monoclinic HfO2 (P21/c), Ir on Hf's site, net spin 1 μB at charge -2 and 0 μB at charge -3
functional: r2SCAN
remark: one charge is never the lowest (negative U)
mass-weighted displacement ΔQ between charge states -2 and -3: 2.57 amu^½ Å
largest single-atom relaxation between charge states -2 and -3: 0.11 Å

β-Si₃N₄ (P6₃/m, No. 176), H in an interstitial position (Hᵢ), net spin 1 μB at charge 0 and 0 μB at charge -1, in a metastable form at charge 0
functional: r2SCAN
remark: one charge is never the lowest (negative U)
mass-weighted displacement ΔQ between charge states 0 and -1: 1.58 amu^½ Å
largest single-atom relaxation between charge states 0 and -1: 0.27 Å

quartz (SiO₂) (P3₂21, No. 154), substitutional Zr on the Si site (Zr_Si), net spin 0 μB at charge 0 and 1 μB at charge -1
functional: HISS
remark: the same atoms are lower as another defect
mass-weighted displacement ΔQ between charge states 0 and -1: 4.69 amu^½ Å
largest single-atom relaxation between charge states 0 and -1: 0.53 Å

Si, Be in an interstitial position (Beᵢ), net spin 0 μB at charge +2 and 1 μB at charge +1
functional: r2SCAN
mass-weighted displacement ΔQ between charge states +2 and +1: 3.79 amu^½ Å
largest single-atom relaxation between charge states +2 and +1: 1.18 Å